Computed values

According to r2SCAN, a freestanding sheet of Sn2NiF6 (P-3) (2L) has an electron affinity of 3.98 eV.
At the r2SCAN level, Rh3In4 (R-3m) shows a lattice constant a of 4.506 Å, a lattice constant c of 21.86 Å, a density of 9.954 g/cm³, a mean distance to the nearest neighbour of 2.723 Å and a shortest distance between two atoms of 2.703 Å.
At the HSE12 level, the (100) surface plane of Hf4ZrC2N3 (C2/m) (d_slab = 4.7 Å) (remark: doubtful: it includes the strain energy of another functional's geometry) shows a surface energy of 3.16 J/m2.
According to r2SCAN, Hf-site La in Hf2Ge (I4/mcm) (substituted fraction x = 1/16) has a substitution energy of 1.83 eV.
At the SCAN+rVV10 level, Hf substituting for Ta in 2H-TaS2 (P63/mmc) (7.14% Hf) (remark: doubtful: the cells may differ in a second way, such as a distortion that only some of them made, so their differences needn't come from the stated change) shows a density of states within about 0.4 eV of the Fermi level of 0.560 states/eV per atom.
At the rev-vdW-DF2 level, the (001) surface plane of HfTiBi (Pnma) (d_slab = 9.1 Å) shows a density of states within about 0.2 eV of the Fermi level of 1.028 states/eV per atom.
According to PBEsol, the (010) surface plane of In2ZrF6 (C2/m) (d_slab = 7.7 Å) has an ionization energy of 6.47 eV.
According to r2SCAN, a neutral B vacancy (site 3 of 8) in Co7NiB8 (Pm) (32-atom cell, from the pure elements) has a formation energy of 1.18 eV.
At the MACE-MPA-0 (machine-learned potential) level, a neutral Te vacancy (4-fold site) in NbCoTe2 (P3m1) (36-atom supercell, referenced to the pure elements) (remark: doubtful: it includes the strain energy of another functional's geometry) shows a formation energy of 2.32 eV.
At the MS-B86bl level, the (100) surface plane of UPTe (I4/mmm) (d_slab = 8.0 Å) shows a net magnetic moment of 0.28 μB/atom.
At the HSE06+D3 level, Bi2Sb4S3Te6 (Cm) shows a calculated smallest direct gap of 0.696 eV.
At the PBEsol level, RuOs3P2O10 (C2/m) shows a calculated band gap of 0.00 eV.
At the MACE-MPA-0+D3(BJ) (machine-learned potential) level, HfSeHBr (R3m) shows a shear modulus (Hill average) of 28.35 GPa, a Young's modulus (Hill average) of 72.03 GPa, an elastic constant C11 of 166.0 GPa, an elastic constant C12 of 59.65 GPa, an elastic constant C13 of 3.89 GPa and an elastic constant C33 of 69.61 GPa.
At the r2SCAN level, the (10-10) surface of Y3AsS2 (P-3m1) (3.4 Å film) (remark: doubtful) shows a density of states within about 0.2 eV of the Fermi level of 0.099 states/eV per atom.
According to PBEsol, Ba2Ag4SnGe3 (Amm2) has a calculated band gap of 0.00 eV.
According to EV93, a neutral Al-on-Nb antisite (site 1 of 2) in Al4Nb3C6 (R-3m) (52-atom cell) has a density of states within about 0.4 eV of the Fermi level of 0.235 states/eV per atom.
At the SCAN0 level, Ba3Mn2WO9 (P-3m1) shows a largest spin moment on one atom of 4.040 μB.
At the r2SCAN level, the (10-10) surface plane of Ta2Mo (P-3m1) (d_slab = 11.9 Å) shows a calculated band gap of 0.00 eV.
At the HSE06 level, a neutral As vacancy (next to 1 Al and 3 Ga) in Ga4Al3As7 (R3) (42-atom supercell, referenced to the pure elements) (remark: doubtful: it includes the strain energy of another functional's geometry) shows a formation energy of 4.15 eV.
According to HSE06, Ta-site Hf (3-fold site) in Ta3AlC2 MAX phase (4.17% Hf-doped) has a density of states within about 0.4 eV of the Fermi level of 0.183 states/eV per atom.
According to PBEsol, the (001) surface plane of NbRuP (Pnma) (d_slab = 7.1 Å) has a density of states within about 0.2 eV of the Fermi level of 0.857 states/eV per atom.
According to r2SCAN, W-site Pt in WO3 (tungsten trioxide) (Pm-3m) (25% Pt-doped) has a lattice constant a of 3.791 Å, a mean distance from the doped site to its 6 nearest neighbours of 1.911 Å and a change in volume per atom of -0.426 %.
At the HISS level, Ti-site La (6-fold site) in α-Ti3C2Si (16.7% La-doped) shows a density of states within about 0.4 eV of the Fermi level of 0.195 states/eV per atom.
At the HSE06 level, the (100) surface plane of SrAu5Ga (I-4m2) (d_slab = 3.6 Å) shows a calculated band gap of 0.00 eV.